Within r2SCAN, BaSrAg2As2 (P-3m1) (on the lattice of BaSrAg2P2) is found to have a mean distance to the nearest neighbour of 2.827 Å and a mean distance from the As site to its 3 nearest neighbours of 2.571 Å.
rhombohedral manganese(II) oxide (No. 160) (lattice fixed to that of CoO) was studied in PBEsol, where its mean distance to the nearest neighbour equals 1.843 Å and its mean distance from the Mn site to its 4 nearest neighbours equals 1.900 Å.
Within r2SCAN, ZrNbSb (I4/mmm) (+2% biaxial strain in the (100) plane, other dimensions held) is found to have a mean distance to the nearest neighbour of 2.954 Å, a shortest distance from Sb to its first shell of neighbours of 2.947 Å and a longest distance from Sb to its first shell of neighbours of 3.010 Å.
cubic LiCa4B3N6 (No. 229) (lattice fixed to that of LiSr4B3N6) was studied in r2SCAN, where its mean distance to the nearest neighbour equals 1.803 Å and its mean distance from the Ca site to its 6 nearest neighbours equals 2.682 Å.
hexagonal molybdenum phosphide (No. 187) ([11-20]–[0001] shear strain: +3.6%) was studied in r2SCAN, where its mean distance to the nearest neighbour equals 2.417 Å, its shortest distance from Mo to its first shell of neighbours equals 2.417 Å and its longest distance from Mo to its first shell of neighbours equals 2.492 Å.
Within r2SCAN, InAl4Sb5 (Imm2) (+3% biaxial strain in the (001) plane, other dimensions held) is found to have a mean distance to the nearest neighbour of 2.738 Å, a shortest distance from In to its first shell of neighbours of 2.849 Å and a longest distance from In to its first shell of neighbours of 2.884 Å.
B2 MnPd ([110]–[001] shear strain: +5.4%) was studied in r2SCAN (remark: not the ground state), where its mean distance to the nearest neighbour equals 2.625 Å, its shortest distance from Mn to its first shell of neighbours equals 2.625 Å and its longest distance from Mn to its first shell of neighbours equals 2.763 Å.
MgNi2Zn3 (P6/mmm) (on the lattice of MgPd2Zn3) was studied in r2SCAN, where its mean distance to the nearest neighbour equals 2.625 Å and its mean distance from the Ni site to its 6 nearest neighbours equals 2.596 Å.